Simulation summary

interstitial O near the interface of SiO2 on the polar faces of 4H-SiC (model 3) (0.7 Å into the amorphous SiO2 from interface 1, the Si face, (0001), of 4H-SiC against SiO2, bonded to 1 C + 1 Si at charge +2, bonded to 2 Si at charge -2) was studied in TASK (remark: one site in one model; one charge is only metastable; the same calculation in HSE06 missed its lab check), where its transition level above valence band of 4H-SiC (+1/0) equals -0.13 eV.